First-principles data

With HSE06 on r2SCAN geometries, we obtain for an O atom (neighbours Ga at 1.84 Å (which has 3 O), Zn at 1.92 Å (4 O), In at 2.08 Å (5 O); 2.85 Å from the defect) at an O vacancy (charge +1; the missing O was bonded to 2 In and 1 Ga; nearest metals In at 1.8 Å, Ga at 2.0 Å, Zn at 3.0 Å, In at 3.1 Å and Ga at 3.4 Å) in low-density amorphous structure of InGaZnO4 at 4.75 grams per cubic centimetre (remark: a learned potential made the glass; this form is never the stable one in HSE06) a net s spin on the atom (in its PAW sphere) of 0.004 electrons and a net p spin on the atom (in its PAW sphere) of 0.055 electrons.